DFT results

K4(SO4)Te [P3m1] by r²SCAN+rVV10 => formation enthalpy -1.8 eV/atom
Hf2TeBr6 [C2/m] by r²SCAN+rVV10 => formation enthalpy -1.4 eV/atom
CaCuOF [P4/nmm] by r2SCAN meta-GGA => formation enthalpy -2.2 eV/atom
FeMoO4 (iron(II) molybdate) [F-43m] by DFT (PBE) => formation enthalpy -1.7 eV/atom; vs experiment: FeMoO4 (phase not stated): formation enthalpy = -1.86 eV/atom (298 K)
NaNiRuB2 [F222] by DFT (PBE) => formation enthalpy 0.0 eV/atom
Na5WO4N [Cmc21] by r²SCAN+rVV10 => formation enthalpy -1.7 eV/atom
HoRhBi [Pnma] by DFT (PBE) => formation enthalpy -0.7 eV/atom
BaZnAl [Imm2] by r2SCAN meta-GGA => formation enthalpy -0.2 eV/atom
full-Heusler Ru2VSi by r2SCAN meta-GGA => formation enthalpy -0.6 eV/atom
Bi8B27O36F9 [P1], without spin polarization by r²SCAN+rVV10 => formation enthalpy -2.3 eV/atom
TaSi2PN6 [P-1] by r2SCAN meta-GGA => formation enthalpy -0.9 eV/atom
Zr2Ni2Sn [P42/mnm] by r2SCAN meta-GGA => formation enthalpy -0.6 eV/atom
Li2ZrN2 [P-3m1] by r2SCAN meta-GGA => formation enthalpy -1.3 eV/atom
NbIn7S2 [P-6m2] by r²SCAN+rVV10 => formation enthalpy -0.4 eV/atom
Na2Cu2TeO6 [C2/m] by r2SCAN meta-GGA => formation enthalpy -1.3 eV/atom
KSiSb [P6_3mc] by r2SCAN meta-GGA => formation enthalpy -0.2 eV/atom
HfTaTc2 [Fm-3m] by r2SCAN meta-GGA => formation enthalpy -0.6 eV/atom
Tm2AlSi2 [Immm] by DFT (PBE) => formation enthalpy -0.7 eV/atom
Sc2RuIn [P4/mmm] by DFT (PBE) => formation enthalpy -0.6 eV/atom
Na2FeRuO4 [P2/m] by r²SCAN+U => formation enthalpy -1.6 eV/atom
Cu2PtAl [F-43m] by DFT (PBE) => formation enthalpy -0.5 eV/atom
GdIn3 [Pm-3m] by r2SCAN meta-GGA => formation enthalpy -0.5 eV/atom
ErPtSb [F-43m] by r2SCAN meta-GGA => formation enthalpy -1.4 eV/atom
Na2CaAs [P4/nmm] by r²SCAN+rVV10 => formation enthalpy -0.7 eV/atom
Cs2AuBi [Cmcm] by DFT (PBE) => formation enthalpy -0.5 eV/atom
Ag2(HF2)F5 [C2] by r2SCAN meta-GGA => formation enthalpy -1.2 eV/atom
BiCdO2Br [P2_1/m] by vdW-DF3-opt2 => formation enthalpy -1.2 eV/atom
Ti2AgZn [I4/mmm] by r2SCAN meta-GGA => formation enthalpy -0.1 eV/atom
K3Fe2F7 [I4/mmm] by r2SCAN meta-GGA => formation enthalpy -2.7 eV/atom
wurtzite-stannite CZGS [Pmn2_1] by DFT (PBE) => formation enthalpy -0.5 eV/atom
NaBiGe2O6 [R3] by r2SCAN meta-GGA => formation enthalpy -1.6 eV/atom
CsLi3F4 [P4/nmm] by r²SCAN+rVV10 => formation enthalpy -3.1 eV/atom